First-principles data

Within r²SCAN+rVV10 with HSE06 band edges, a H interstitial in monoclinic Al4(P2S6)3 (space group C2) (in the growth that favours it most) is found to have a formation energy (EF = Eg/2) of 1.30 eV.